DFT results

## PdSeS (space group P-1, triclinic)
vdW-DF3-opt2 results
net magnetic moment: 0.00 μB/atom

## K2HP3O9 (space group P1, triclinic)
r²SCAN results
net magnetic moment: 0.00 μB/atom